{"formula": "Fm-3m LiF(100) on Fm-3m Li2S(111)", "xc": "r2SCAN+rVV10", "ideal work of separation [J m⁻²]": 0.354, "shortest distance across the interface [Å]": 1.92, "interface dipole [eV]": -0.482}
{"formula": "1L-MoTe₂/TaSe₂ interface", "xc": "r2SCAN+rVV10 with HSE06 band edges", "remark": "this method failed a lab check: a barrier's change between two contacts, against spectra", "n-type barrier height [eV]": 1.35, "p-type barrier height [eV]": 0.0255}
{"formula": "CrB-type TaB(010)/hexagonal GaN(101̄0) junction", "xc": "r2SCAN+rVV10", "remark": "this method failed a lab check: work of separation", "ideal work of separation [J m⁻²]": 3.62}
{"formula": "orthorhombic YF₃(101)/rhombohedral RbErO₂(101̄4)", "xc": "r2SCAN+rVV10 with HSE06 band edges", "remark": "4f levels left out", "valence band discontinuity ΔE_v (positive if higher in YF₃) [eV]": -4.25, "conduction band discontinuity ΔE_c (positive if higher in YF₃) [eV]": 0.977}
{"formula": "trigonal ZrSe₂(0001)/hexagonal BN(0001) junction", "xc": "r2SCAN+rVV10", "ideal work of separation [J m⁻²]": 0.308, "shortest distance across the interface [Å]": 3.43, "interface dipole [eV]": 0.239}
{"formula": "I4/mcm Zr2Si(001) on R-3m PdCoO2(0001), fit 3", "xc": "r2SCAN+rVV10", "ideal work of separation [J m⁻²]": 5.90, "shortest distance across the interface [Å]": 2.02, "contact potential V_c [eV]": -3.89}
{"formula": "cubic Ba₂MgWO₆(100)/tetragonal BaTiO₃(100) junction", "xc": "r2SCAN+rVV10", "ideal work of separation [J m⁻²]": 2.92, "shortest distance across the interface [Å]": 1.84, "interface dipole [eV]": -2.86}
{"formula": "SnSb₂Te₄/phosphorene van der Waals heterostructure", "xc": "HSE06 with r2SCAN's spin-orbit shift", "computed E_g(phosphorene) [eV]": 1.55, "computed E_g(SnSb₂Te₄) [eV]": 0.585}